* CdHg4SeS4 [#1]: r²SCAN average nearest-neighbor distance around S (CN = 4) 2.569 Å
* Cd2Zn2Se3Te [R3m], (11-20) surface, 10.5 Å film: vdW-DF3-opt2 (remark: doubtful: it includes the strain energy of another functional's geometry) γ_surf 0.39 J/m²
* NbIr [#123], substitutional hafnium impurity at the niobium site, 1 out of 16: r²SCAN+rVV10 energy of substitution -0.58 eV
* chalcopyrite CuBSe2, substitutional germanium impurity at the copper site, 1 out of 10: GAM calculated widest band gap in the vicinity of the Fermi level 0.923 eV, calculated highest occupied to lowest unoccupied eigenvalue gap 0.000 eV